Relaxed structures from a DFT study of RuCp2 adsorbed on bare WC(0001), ending in W

They can include metastable forms and reference structures, such as a clean host or a free molecule. Learned potentials proposed many of the starting structures, and made any amorphous part.

A slab (C46H10RuW48), relaxed in r2SCAN+rVV10 with the first 36 atoms held:
105
Lattice="10.0706 0 0 -5.0353 8.7213 0 0 0 29" pbc="T T F"
W 0 0 5
W 5.035 0 5
W 2.518 1.454 5
W 7.553 1.454 5
W 0 2.907 5
W 5.035 2.907 5
W -2.518 4.361 5
W 2.518 4.361 5
W 0 5.814 5
W 5.035 5.814 5
W -2.518 7.268 5
W 2.518 7.268 5
C 1.679 0 6.416
C 6.714 0 6.416
C -0.839 1.454 6.416
C 4.196 1.454 6.416
C 1.679 2.907 6.416
C 6.714 2.907 6.416
C -0.839 4.361 6.416
C 4.196 4.361 6.416
C -3.357 5.814 6.416
C 1.679 5.814 6.416
C -0.839 7.268 6.416
C 4.196 7.268 6.416
W 0 0 7.833
W 5.035 0 7.833
W 2.518 1.454 7.833
W 7.553 1.454 7.833
W 0 2.907 7.833
W 5.035 2.907 7.833
W -2.518 4.361 7.833
W 2.518 4.361 7.833
W 0 5.814 7.833
W 5.035 5.814 7.833
W -2.518 7.268 7.833
W 2.518 7.268 7.833
C 4.195 1.454 9.249
C 1.676 2.907 9.249
C 1.677 5.816 9.249
C 6.715 0.002 9.25
C -0.838 1.452 9.254
C 6.716 2.91 9.254
C -0.844 4.362 9.256
C 4.197 4.363 9.25
C -3.354 5.814 9.261
C -0.841 7.269 9.253
C 4.2 7.268 9.253
C -3.356 8.719 9.255
W 0.001 -0.001 10.676
W 2.514 1.452 10.663
W 7.556 1.457 10.67
W -0.003 2.906 10.668
W 5.036 2.909 10.664
W -2.521 4.365 10.684
W 2.514 4.363 10.66
W 0 5.816 10.666
W 5.038 5.816 10.676
W -2.515 7.266 10.683
W 2.521 7.27 10.663
W 0.002 8.72 10.663
C 6.716 0.002 12.089
C 9.238 1.44 12.109
C 4.197 1.453 12.086
C 1.676 2.909 12.086
C 6.715 2.914 12.111
C -0.852 4.37 12.119
C 4.188 4.354 12.078
C 1.663 5.815 12.09
C 6.709 5.818 12.147
C -0.815 7.253 12.096
C 4.2 7.268 12.105
C -3.362 8.72 12.108
W 5.037 0.02 13.445
W 2.531 1.478 13.439
W 5.007 2.909 13.445
W 2.53 4.37 13.434
W 2.498 7.256 13.429
W 7.516 1.438 13.451
W 0.028 2.885 13.455
W 7.54 4.309 13.544
W -0.002 5.824 13.535
W 4.993 5.794 13.486
W -2.482 7.335 13.522
W 5.021 8.714 13.519
C -0.785 4.123 15.197
H 9.612 0.478 15.431
H 0.008 3.315 15.419
Ru -3.624 6.623 15.589
C -2.139 3.756 15.69
C -0.428 5.5 15.689
C 5.088 8.337 15.967
H 7.772 2.743 16.053
H 3.361 6.917 16.25
H 0.486 5.579 16.278
C -1.642 5.943 16.422
C -2.615 4.885 16.485
H 1.964 0.601 16.626
C 4.323 7.273 16.587
C -3.8 8.538 16.767
H -1.495 6.644 17.232
H 6.798 4.705 17.327
C 5.043 6.805 17.683
C -3.825 7.561 17.784
H 4.768 5.969 18.31
H -3.058 7.41 18.53

A slab (C46H10RuW48), relaxed in r2SCAN+rVV10 with the first 36 atoms held:
105
Lattice="10.0706 0 0 -5.0353 8.7213 0 0 0 29" pbc="T T F"
W 0 0 5
W 5.035 0 5
W 2.518 1.454 5
W 7.553 1.454 5
W 0 2.907 5
W 5.035 2.907 5
W -2.518 4.361 5
W 2.518 4.361 5
W 0 5.814 5
W 5.035 5.814 5
W -2.518 7.268 5
W 2.518 7.268 5
C 1.679 0 6.416
C 6.714 0 6.416
C -0.839 1.454 6.416
C 4.196 1.454 6.416
C 1.679 2.907 6.416
C 6.714 2.907 6.416
C -0.839 4.361 6.416
C 4.196 4.361 6.416
C -3.357 5.814 6.416
C 1.679 5.814 6.416
C -0.839 7.268 6.416
C 4.196 7.268 6.416
W 0 0 7.833
W 5.035 0 7.833
W 2.518 1.454 7.833
W 7.553 1.454 7.833
W 0 2.907 7.833
W 5.035 2.907 7.833
W -2.518 4.361 7.833
W 2.518 4.361 7.833
W 0 5.814 7.833
W 5.035 5.814 7.833
W -2.518 7.268 7.833
W 2.518 7.268 7.833
C 1.678 5.815 9.247
C 1.679 0.001 9.254
C 6.713 0.004 9.258
C 4.199 1.455 9.263
C 9.226 1.453 9.256
C 1.678 2.906 9.25
C 6.713 2.909 9.267
C -0.845 4.36 9.253
C 4.202 4.36 9.256
C -3.356 5.812 9.261
C -0.841 7.272 9.255
C 4.198 7.266 9.253
W 5.035 0.001 10.675
W 2.522 1.455 10.666
W 7.55 1.46 10.679
W -0.006 2.907 10.662
W 5.042 2.909 10.686
W 2.52 4.362 10.656
W 7.551 4.359 10.686
W -0.005 5.814 10.657
W 5.039 5.813 10.67
W -2.518 7.266 10.667
W 2.518 7.271 10.66
W 5.035 8.718 10.666
C 6.723 0.012 12.111
C 4.208 1.457 12.133
C 9.213 1.453 12.106
C 1.665 2.913 12.073
C -0.837 4.36 12.096
C 4.206 4.365 12.106
C 1.68 5.809 12.075
C 6.716 5.805 12.139
C -0.843 7.266 12.079
C 4.2 7.255 12.091
C -3.361 8.719 12.095
C 6.719 2.918 12.171
W 10.044 0.015 13.438
W 2.469 1.475 13.439
W 0.01 2.916 13.439
W 2.506 4.346 13.429
W 0.042 5.811 13.419
W 2.529 7.238 13.426
W 7.567 1.435 13.51
W 4.957 2.931 13.5
W -2.45 4.405 13.534
W 4.998 5.803 13.486
W -2.497 7.289 13.472
W 0.052 8.709 13.536
H 3.367 0.049 14.443
C -3.008 5.907 15.234
C 5.651 0.994 15.328
H -2.775 7.022 15.44
H 4.757 6.055 15.543
H 7.89 0.611 15.59
C 5.71 5.523 15.79
C 6.985 1.139 15.935
Ru 6.415 3.327 15.973
H 3.769 1.924 16.15
C -2.163 5.011 16.108
H -1.084 4.984 16.051
C 4.832 1.762 16.27
C 5.831 5.061 17.125
C 6.906 1.675 17.257
C 7.207 4.755 17.331
C 5.541 2.012 17.478
H 5.03 4.986 17.846
H 7.716 1.72 17.97
H -2.412 4.425 18.255
H 5.118 2.41 18.389

A slab (C46H10RuW48), relaxed in r2SCAN+rVV10 with the first 36 atoms held:
105
Lattice="10.0706 0 0 -5.0353 8.7213 0 0 0 29" pbc="T T F"
W 0 0 5
W 5.035 0 5
W 2.518 1.454 5
W 7.553 1.454 5
W 0 2.907 5
W 5.035 2.907 5
W -2.518 4.361 5
W 2.518 4.361 5
W 0 5.814 5
W 5.035 5.814 5
W -2.518 7.268 5
W 2.518 7.268 5
C 1.679 0 6.416
C 6.714 0 6.416
C -0.839 1.454 6.416
C 4.196 1.454 6.416
C 1.679 2.907 6.416
C 6.714 2.907 6.416
C -0.839 4.361 6.416
C 4.196 4.361 6.416
C -3.357 5.814 6.416
C 1.679 5.814 6.416
C -0.839 7.268 6.416
C 4.196 7.268 6.416
W 0 0 7.833
W 5.035 0 7.833
W 2.518 1.454 7.833
W 7.553 1.454 7.833
W 0 2.907 7.833
W 5.035 2.907 7.833
W -2.518 4.361 7.833
W 2.518 4.361 7.833
W 0 5.814 7.833
W 5.035 5.814 7.833
W -2.518 7.268 7.833
W 2.518 7.268 7.833
C 1.678 5.813 9.25
C 4.197 7.267 9.248
C 6.712 0.004 9.252
C 4.199 1.456 9.255
C 9.229 1.455 9.252
C 1.679 2.906 9.25
C 6.713 2.911 9.262
C -0.842 4.362 9.254
C 4.199 4.358 9.253
C -3.353 5.813 9.259
C -0.839 7.269 9.255
C -3.355 8.72 9.25
W 5.036 0.002 10.673
W 10.069 -0.001 10.659
W 2.521 1.451 10.663
W 7.551 1.458 10.675
W -0.001 2.907 10.666
W 5.038 2.91 10.685
W -2.518 4.36 10.688
W 2.521 4.359 10.663
W -0.001 5.812 10.668
W 5.037 5.813 10.668
W -2.517 7.267 10.675
W 2.515 7.27 10.657
C 1.666 0.004 12.086
C 6.72 0.001 12.087
C -0.837 1.452 12.09
C 4.2 1.463 12.104
C 1.676 2.906 12.093
C -0.847 4.353 12.106
C 4.206 4.373 12.109
C 1.686 5.808 12.085
C 6.708 5.805 12.121
C -0.827 7.27 12.104
C 4.197 7.26 12.083
C 6.711 2.903 12.157
W 10.055 0.013 13.432
W 2.503 1.45 13.443
W 0.012 2.889 13.447
W 2.513 4.35 13.443
W 0.036 5.772 13.439
W 2.527 7.265 13.422
W 5.057 0.012 13.475
W 7.563 1.425 13.498
W 4.974 2.886 13.522
W -2.481 4.353 13.538
W 5.019 5.819 13.52
W -2.53 7.316 13.492
H -0.821 7.238 14.489
C -3.198 6.014 15.057
C 5.499 5.701 15.621
Ru 6.505 2.523 15.742
H 0.093 8.399 15.669
C -2.267 5.163 15.777
H -1.22 5.4 15.92
H 2.762 8.454 16.122
C 5.671 0.455 16.21
H 5.039 6.525 16.17
C 5.702 4.509 16.475
C 7.062 0.398 16.552
C 7.106 4.332 16.725
C 5.034 1.419 17.042
H 3.982 1.658 17.041
H 4.942 4.277 17.212
C 7.284 1.327 17.586
H 7.561 4.061 17.671
C 6.04 1.949 17.89
H 8.237 1.551 18.04
H 5.892 2.728 18.622

A slab (C46H10RuW48), relaxed in r2SCAN+rVV10 with the first 36 atoms held:
105
Lattice="10.0706 0 0 -5.0353 8.7213 0 0 0 29" pbc="T T F"
W 0 0 5
W 5.035 0 5
W 2.518 1.454 5
W 7.553 1.454 5
W 0 2.907 5
W 5.035 2.907 5
W -2.518 4.361 5
W 2.518 4.361 5
W 0 5.814 5
W 5.035 5.814 5
W -2.518 7.268 5
W 2.518 7.268 5
C 1.679 0 6.416
C 6.714 0 6.416
C -0.839 1.454 6.416
C 4.196 1.454 6.416
C 1.679 2.907 6.416
C 6.714 2.907 6.416
C -0.839 4.361 6.416
C 4.196 4.361 6.416
C -3.357 5.814 6.416
C 1.679 5.814 6.416
C -0.839 7.268 6.416
C 4.196 7.268 6.416
W 0 0 7.833
W 5.035 0 7.833
W 2.518 1.454 7.833
W 7.553 1.454 7.833
W 0 2.907 7.833
W 5.035 2.907 7.833
W -2.518 4.361 7.833
W 2.518 4.361 7.833
W 0 5.814 7.833
W 5.035 5.814 7.833
W -2.518 7.268 7.833
W 2.518 7.268 7.833
C 1.676 2.908 9.249
C 4.197 7.266 9.249
C 6.711 0.001 9.252
C -0.838 1.455 9.251
C 4.198 1.451 9.253
C 6.713 2.907 9.257
C -0.841 4.363 9.258
C 4.196 4.363 9.251
C -3.354 5.814 9.258
C 1.675 5.816 9.252
C -0.838 7.271 9.262
C -3.354 8.719 9.252
W 0.004 0.002 10.658
W 2.52 1.455 10.66
W 7.552 1.454 10.668
W 0 2.91 10.672
W 5.035 2.906 10.668
W 2.517 4.365 10.658
W 7.55 4.356 10.681
W -0.004 5.817 10.679
W 5.038 5.816 10.672
W -2.514 7.266 10.678
W 2.517 7.271 10.66
W -0.004 8.714 10.685
C 1.679 0.01 12.075
C 4.198 1.442 12.091
C -0.829 1.459 12.08
C 1.675 2.906 12.095
C 6.704 2.891 12.124
C -0.862 4.355 12.114
C 4.195 4.373 12.08
C 1.686 5.82 12.075
C 6.719 5.792 12.113
C 4.197 7.264 12.095
C 1.667 8.717 12.091
C -0.843 7.263 12.185
W 0.004 0.022 13.431
W 2.499 1.465 13.433
W 2.533 4.376 13.432
W 2.537 7.257 13.433
W 5.055 0.035 13.509
W 7.587 1.4 13.479
W 0.02 2.896 13.469
W 4.971 2.911 13.478
W 7.527 4.317 13.527
W 0.065 5.765 13.509
W 5.016 5.826 13.469
W -2.595 7.3 13.509
C -0.959 4.623 15.256
C -3.077 5.842 15.255
Ru 6.536 2.599 15.451
C -0.65 6.087 15.526
C -1.968 6.844 15.527
C -2.466 4.453 15.68
H -0.339 3.871 15.769
H 6.031 5.999 15.766
H -0.058 8.628 15.86
C 5.47 0.763 16.326
H 0.051 6.298 16.331
H -2.139 7.554 16.333
H 7.557 0.012 16.643
H 3.775 2.196 16.628
C 6.809 0.766 16.834
C 4.801 1.926 16.825
H -2.46 4.463 16.767
C 6.957 1.917 17.639
C 5.719 2.632 17.634
H 7.862 2.213 18.149
H 5.52 3.565 18.139

A slab (C46H10RuW48), relaxed in rev-vdW-DF2 with the first 36 atoms held:
105
Lattice="10.1008 0 0 -5.0504 8.7475 0 0 0 29.087" pbc="T T F"
W 0 0 5.015
W 5.05 0 5.015
W 2.526 1.458 5.015
W 7.576 1.458 5.015
W 0 2.916 5.015
W 5.05 2.916 5.015
W -2.526 4.374 5.015
W 2.526 4.374 5.015
W 0 5.831 5.015
W 5.05 5.831 5.015
W -2.526 7.29 5.015
W 2.526 7.29 5.015
C 1.684 0 6.435
C 6.734 0 6.435
C -0.842 1.458 6.435
C 4.209 1.458 6.435
C 1.684 2.916 6.435
C 6.734 2.916 6.435
C -0.841 4.374 6.435
C 4.209 4.374 6.435
C -3.367 5.831 6.435
C 1.684 5.831 6.435
C -0.842 7.29 6.435
C 4.209 7.29 6.435
W 0 0 7.857
W 5.05 0 7.857
W 2.526 1.458 7.857
W 7.576 1.458 7.857
W 0 2.916 7.857
W 5.05 2.916 7.857
W -2.526 4.374 7.857
W 2.526 4.374 7.857
W 0 5.831 7.857
W 5.05 5.831 7.857
W -2.526 7.29 7.857
W 2.526 7.29 7.857
C 6.731 0 9.279
C -0.84 1.459 9.278
C 4.21 1.455 9.28
C 1.681 2.917 9.277
C 6.733 2.915 9.284
C -0.843 4.375 9.285
C 4.208 4.376 9.278
C -3.365 5.831 9.285
C 1.68 5.833 9.279
C -0.84 7.293 9.288
C 4.21 7.288 9.277
C -3.363 8.745 9.279
W 0.005 0.002 10.692
W 2.528 1.46 10.694
W 7.575 1.457 10.7
W 0 2.919 10.705
W 5.05 2.915 10.7
W 2.524 4.379 10.692
W 7.572 4.368 10.713
W -0.004 5.835 10.71
W 5.053 5.833 10.705
W -2.521 7.287 10.71
W 2.526 7.293 10.694
W -0.004 8.74 10.717
C 1.689 0.005 12.115
C 4.209 1.446 12.129
C -0.83 1.464 12.116
C 1.678 2.917 12.132
C 4.208 4.387 12.116
C 1.685 5.839 12.115
C 4.213 7.285 12.132
C 1.673 8.742 12.129
C 6.723 2.898 12.158
C -0.866 4.371 12.151
C 6.743 5.81 12.151
C -0.843 7.288 12.21
W 0.008 0.02 13.475
W 7.616 1.402 13.518
W 2.506 1.472 13.475
W 0.018 2.909 13.511
W 4.981 2.922 13.517
W 2.538 4.391 13.475
W 5.035 5.843 13.511
W 2.547 7.28 13.475
W 5.069 0.031 13.552
W 7.549 4.328 13.564
W 0.056 5.792 13.553
W -2.588 7.319 13.554
C -0.973 4.615 15.302
C -3.094 5.839 15.302
Ru 6.539 2.579 15.491
C -0.665 6.076 15.588
C -1.985 6.837 15.589
C -2.488 4.441 15.724
H -0.348 3.851 15.808
H 6.031 5.997 15.807
H -0.069 8.607 15.862
C 5.475 0.727 16.331
H 0.044 6.283 16.399
H -2.16 7.553 16.401
H 3.758 2.15 16.652
H 2.52 8.716 16.664
H -2.483 4.449 16.821
C 6.814 0.724 16.858
C 4.792 1.881 16.851
C 6.949 1.866 17.686
C 5.704 2.579 17.682
H 7.853 2.156 18.218
H 5.493 3.506 18.21

A slab (C46H10RuW48), relaxed in vdW-DF2 with the first 36 atoms held:
105
Lattice="10.3133 0 0 -5.1566 8.9315 0 0 0 29.6989" pbc="T T F"
W 0 0 5.12
W 5.156 0 5.12
W 2.579 1.489 5.12
W 7.735 1.489 5.12
W 0 2.977 5.12
W 5.156 2.977 5.12
W -2.579 4.466 5.12
W 2.579 4.466 5.12
W 0 5.954 5.12
W 5.156 5.954 5.12
W -2.579 7.443 5.12
W 2.579 7.443 5.12
C 1.719 0 6.571
C 6.876 0 6.571
C -0.859 1.489 6.571
C 4.297 1.489 6.571
C 1.719 2.977 6.571
C 6.876 2.977 6.571
C -0.859 4.466 6.571
C 4.297 4.466 6.571
C -3.438 5.954 6.571
C 1.72 5.954 6.571
C -0.859 7.443 6.571
C 4.297 7.443 6.571
W 0 0 8.022
W 5.156 0 8.022
W 2.579 1.489 8.022
W 7.735 1.489 8.022
W 0 2.977 8.022
W 5.156 2.977 8.022
W -2.579 4.466 8.022
W 2.579 4.466 8.022
W 0 5.954 8.022
W 5.156 5.954 8.022
W -2.579 7.443 8.022
W 2.579 7.443 8.022
C 6.874 0.002 9.472
C -0.859 1.489 9.471
C 4.3 1.488 9.472
C 1.716 2.977 9.469
C 6.876 2.978 9.481
C -0.861 4.467 9.48
C 4.297 4.466 9.471
C -3.436 5.954 9.48
C 1.715 5.956 9.472
C -0.858 7.446 9.484
C 4.298 7.44 9.469
C -3.435 8.929 9.472
W 0.003 0.001 10.909
W 2.583 1.488 10.911
W 7.736 1.491 10.924
W -0.002 2.978 10.924
W 5.158 2.979 10.925
W 2.577 4.469 10.909
W 7.734 4.464 10.939
W -0.004 5.955 10.934
W 5.159 5.953 10.925
W -2.575 7.439 10.934
W 2.576 7.447 10.911
W -0.002 8.928 10.933
C 1.72 0.001 12.358
C 6.873 0.006 12.373
C -0.855 1.489 12.365
C 4.304 1.489 12.373
C 1.718 2.969 12.374
C 6.877 2.979 12.427
C -0.884 4.457 12.409
C 4.296 4.471 12.366
C 6.881 5.929 12.409
C 1.719 5.956 12.359
C 4.291 7.438 12.374
C -0.865 7.433 12.466
W 0.001 0.014 13.744
W 2.57 1.497 13.747
W 2.59 4.474 13.745
W 2.591 7.44 13.747
W 5.169 0.02 13.787
W 7.763 1.45 13.819
W 0.037 2.944 13.771
W 5.11 2.981 13.82
W 0.072 5.901 13.832
W 5.109 5.971 13.771
W -2.662 7.479 13.832
W 7.722 4.441 13.857
C -0.92 4.922 15.824
C -3.013 6.137 15.828
Ru 6.754 2.778 15.851
C -0.601 6.364 15.944
C -1.92 7.129 15.944
C -2.423 4.742 16.106
H -0.277 4.185 16.301
H 6.342 6.329 16.306
H 5.26 0.066 16.517
H 0.178 6.67 16.636
H -2.039 7.959 16.633
C 5.717 0.913 17.003
H -2.534 4.548 17.172
H 7.827 0.217 17.317
H 3.995 2.325 17.276
C 7.07 0.967 17.479
C 5.031 2.087 17.457
C 7.215 2.169 18.216
C 5.956 2.862 18.202
H 8.12 2.506 18.698
H 5.75 3.812 18.671
